Simulation summary

| compound | space group | system | method | result |
|---|---|---|---|---|
| Ge5Si | P3m1, #156 | (0001)-plane biaxial strain: +1% | GFN1-xTB (tight binding) | strain-induced change in total energy 2.005 meV/atom; average in-plane stress (tensile positive) 1.326 GPa |
| HfTi2NbN4 | P4mm | -0.75% biaxial strain in the (100) plane | PET-MAD-S 1.6 (machine-learned potential) | strain-induced change in total energy 1.391 meV/atom; average in-plane stress (tensile positive) -2.912 GPa |
| WV6N7 | R-3, #148 | - | DFT-PBEsol | cell volume per atom 8.7 A^3/atom |
| CrNbS4 | Cmmm, #65 | FM ordering | DFT-r2SCAN | calculated energy band gap 0.00 eV |